α-carbon monoxide was studied in LDA, where its elastic constant C11 equals 11.19 GPa, its elastic constant C12 equals 19.04 GPa and its elastic constant C44 equals 0.97 GPa. Measurements on it find a C11 of 2.41 GPa (α, 61 K, ultrasonic) and a C12 of 1.44 GPa (α, 61 K, ultrasonic).

Ac₂Br₂SeTe (space group P-3m1) was studied in HSE06 (remark: doubtful: the cell is unstable against strain in DFT), where its elastic constant C11 equals 57.26 GPa, its elastic constant C12 equals 99.53 GPa, its elastic constant C13 equals 21.84 GPa, its elastic constant C33 equals 58.84 GPa and its elastic constant C44 equals 14.18 GPa.

N₄Ti₅ (space group R-3m) was studied in PET-MAD-S 1.6 (machine-learned potential), where its elastic constant C11 equals 383.4 GPa, its elastic constant C12 equals 141.6 GPa, its elastic constant C13 equals 129.5 GPa, its elastic constant C33 equals 394.6 GPa and its elastic constant C44 equals 4.46 GPa.

Within MACE-MPA-0 (machine-learned potential), ScCuTe2 (space group R-3m) is found to have an elastic constant C11 of 79.26 GPa, an elastic constant C12 of 43.73 GPa, an elastic constant C13 of 44.00 GPa, an elastic constant C33 of 107.0 GPa and an elastic constant C44 of -8.21 GPa.

Pt2CuAl4 (space group I4/mmm) (on the lattice of Co2CuAl4) was studied in r²SCAN (remark: doubtful), where its elastic constant C11 equals 326.9 GPa and its elastic constant C12 equals 163.1 GPa.

AlPtRhRu (space group F-43m) was studied in MACE-MPA-0 (machine-learned potential), where its elastic constant C11 equals 213.9 GPa, its elastic constant C12 equals 230.3 GPa and its elastic constant C44 equals 60.37 GPa.

Within r²SCAN, Cu₂SbZr (space group P6₃/mmc) (remark: doubtful: the cell is unstable against strain in DFT) is found to have an elastic constant C11 of 120.4 GPa, an elastic constant C12 of 182.2 GPa, an elastic constant C13 of 70.04 GPa, an elastic constant C33 of 192.9 GPa and an elastic constant C44 of 25.31 GPa.

Within PBEsol, InAl6BN8 (space group P3m1) (remark: doubtful: the cell is unstable against strain in DFT) is found to have an elastic constant C11 of 234.4 GPa, an elastic constant C12 of 231.5 GPa, an elastic constant C13 of 108.4 GPa, an elastic constant C33 of 405.3 GPa and an elastic constant C44 of 82.37 GPa.